First-principles data

α-quartz SiO2(0001) with 9.7 F per nm², etch step (*O)2SiF2 + CF3(g) → (*O)SiF2(CF3) + *O• (CF3• breaking the Si-O back bond, from the Si side), 1.44 nm² cell; r2SCAN+rVV10; Si-C separation at the saddle point (bond formed in the reaction) 1.93 angstrom; Si-O separation at the saddle point (bond broken in the reaction) 2.17 angstrom; lower-bound estimate of the imaginary harmonic frequency at the transition state 47 cm⁻¹